At the r2SCAN level, PtGa3 (Cmcm, No. 63) shows a formation energy of -0.4 eV atom⁻¹.
According to r2SCAN, GaZrSbO6 (P312) has a formation energy of -2.4 eV atom⁻¹.